Simulation summary

Task: estimate the PET-OMAD-S (machine-learned potential) result for W2Mo(110) (I4/mmm, tetragonal) (slab thickness = 11.1 Å).
Answer: E_surf 3.34 J m⁻²

Q: What does DFT (PBEsol) give for Cu3In(100) (I4/mmm, tetragonal) (slab thickness = 3.8 Å)?
A: The E_surf is 1.30 J m⁻².